First-principles data

Crystal, Symmetry, Case, Functional, Remark, Result
interstitial H in amorphous In-Nb oxide (In:Nb = 5:1), -, "mean over sites, Fermi level at the conduction band minimum, against ½H2", HSE06 (relaxed in HSE06), "a learned potential made the glass; not checked against measurements; single trapped electrons weren't searched, and may be lower in hybrids; some of its traps are shallow in r2SCAN, and may ionise in a larger cell", formation energy in charge state -1 0.30 eV
polar orthorhombic (Pca21) Hf0.5Zr0.5O2 with Mg on 3.12% of the cation sites and Ta on 6.25% of the cation sites, -, "stress-free, one quasi-random Zr15Hf14Ta2MgO64 cell, lowest unconstrained path found for polarization reversal in 32 formula units", LDA, not checked against measurements, "transition-state energy for polarization switching, relative to the initial polar state 49.3 meV per formula unit"
isolated Mo adatom on Ti(0001) under 3% biaxial tensile strain, -, -, PBEsol, the same calculation in r2SCAN+rVV10 missed its lab check on metal adatoms; functionals disagree on its spin, adatom binding energy relative to the free atom (negative = bound) -5.572 eV
monoclinic ZrO2, P21/c, "Ga on Zr's site next to Nb on Zr's site, charge -1, spin 1/2, about C1 symmetry, nucleus: O with 3 Zr at 2.15 to 2.27 Å and 1 Nb at 2.25 Å, 2.25 Å from the atom with the most spin", PBEsol on HSE06 geometries, -, "¹⁷O Fermi contact term 1.04 MHz; axial component of the ¹⁷O hyperfine tensor, (A∥ − A_iso)/2 -2.52 MHz; C_Q(¹⁷O) 0.79 MHz; N↑ − N↓ in the atom's Voronoi cell 0.022 electrons"
a-InGaO (In:Ga = 3:1), -, "Ga atom (bonded to 4 O at 1.82 to 1.92 Å), non-defective cell, melt-quench realization 5", r²SCAN with semicore states, such values missed their lab check; a learned potential made the glass, ⁷¹Ga quadrupolar coupling constant C_Q 23.3 MHz
a-InZnO (In:Zn = 1:5), -, "O atom (bonded to 4 Zn; 3.43 Å from the defect) at interstitial H (charge -1; as H on metal; nearest metals Zn at 1.7 Å, Zn at 1.7 Å, Zn at 1.7 Å, Zn at 3.3 Å and Zn at 3.4 Å)", r²SCAN, "not checked against measurements; a learned potential made the glass; usually not the lowest form at this charge; without the cell's charged background, about 0.2 eV higher per unit of positive charge; with the core hole its sign may differ", "initial-state chemical shift of the O 1s binding energy from its mean in the defect-free film 0.00 eV; initial-state contribution to the O 1s binding energy shift, referenced to the same atom with no defect present -0.07 eV"
magnesium replacing one silicon atom 0.5 Å beneath the C54-phase TiSi₂(131) surface terminated by silicon and titanium, -, indices refer to a cell with a < b < c, BEEF-vdW on rescaled rev-vdW-DF2 geometries, the same calculation in rev-vdW-DF2 missed its lab check on pure metals, "energy to replace one silicon atom with magnesium using the elemental solids as reservoirs 0.48 eV; impurity segregation energy, E(this site) − E(same site type 4.6 Å deep) -1.11 eV"
amorphous phase of In-Ga-Zn-O with 2:1:1 cation stoichiometry, -, "O atom (bonded to 3 In and 1 Zn; 3.97 Å from the defect) at an O vacancy with one H 2.3 Å away (charge -1; as H on metal; the missing O was bonded to 1 In, 1 Ga and 1 Zn; the metals nearest to the vacant site are Ga at 1.6 Å, In at 1.8 Å, Zn at 2.6 Å, Zn at 2.9 Å and Ga at 3.4 Å)", r²SCAN, "such values missed their lab check; a learned potential made the glass; metals trap two of the electrons, and in HSE06 such forms are almost never as stable as charge +1", ¹⁷O quadrupole coupling constant (C_Q) -1.59 MHz; η_Q 0.76
bare Mo(110), -, "O atom (bonded to H and P; one of 2 alike) of intact adsorbed BuPO3H2, coverage 0.65 per nm²", r²SCAN ΔSCF on r²SCAN+rVV10 geometries, "its lab check passed, but had no case like this", "O 1s core-level binding energy (CLBE, Fermi-level reference, aligned to one measured peak) 533.27 eV"
amorphous phase of In-Ga-Zn-O with 2:1:3 cation stoichiometry, -, "O atom (neighbours Ga at 1.83 Å (which has 4 O), Zn at 1.91 Å (4 O), In at 2.08 Å (5 O)), quenched structure 3, no defects, broadening of 1 eV, energy axis shifted so the ZnO peak matches experiment", LAK with a full core hole on r²SCAN geometries, not checked against measurements; a learned potential made the glass, "O K-edge absorption cross section at the 1st of 3 peaks 1.14 Mb; O K-edge XANES peak height (absolute cross section, 2nd of 3 peaks) 0.83 Mb; maximum cross-section of the 3rd of 3 peaks in the O K-edge absorption spectrum 0.42 Mb"
(0001) surface of LaF₃, -, "ligand transfer F* + AlH(CH3)2 → H* + AlF(CH3)2, which hands H to a top La atom (originally bonded to 9 F), cell area 1.33 nm²", transition-state theory on r²SCAN+rVV10, this method missed its lab check on barriers; a higher saddle may lie on the way; a lower path may exist; other bonds change too; the barrier may be largely the molecule's release from another site; the products lie above the transition state; the saddle may be that of another motion, log10(k/s⁻¹) from the adsorbed state at 150 °C 0.6; log10(k/s⁻¹) from the adsorbed state at 250 °C 2.7; log10(k/s⁻¹) from the adsorbed state at 350 °C 4.0
reaction AlCl3* → AlCl2* + Cl* on Al-terminated γ-TiAl(110) precovered with 4.4 N(CH3)2 per nm², -, A = 1.37 nm², harmonic transition-state theory on rev-vdW-DF2, "this method missed its lab check on clean surfaces' barriers; the surface itself rearranges; the layer rearranges into a higher form than its reference, and a lower one may exist; the saddle has no imaginary mode on a rigid slab; may be too fast, as any rise to the separated fragments isn't counted", log10 k_f(200 °C) in s⁻¹ 8.7; log10 k_f(300 °C) in s⁻¹ 9.3; log10 k_f(400 °C) in s⁻¹ 9.7